First-principles data

Ca2Pt3Sb (R-3m) was studied in HSE06 hybrid DFT, where its electronic DOS in a window of about ±0.2 eV centered on the Fermi energy equals 0.379 states/eV per atom.
YCo (Cmcm) (at the lattice parameters of YGe) was studied in DFT-LDA, where its electronic DOS in a window of about ±0.2 eV centered on the Fermi energy equals 1.137 states/eV per atom, its avg. Fermi velocity vF equals 1.863 10⁵ m/s, its DOS spin polarization near EF equals -23.16 % and its largest on-site spin moment equals 0.561 Bohr magnetons.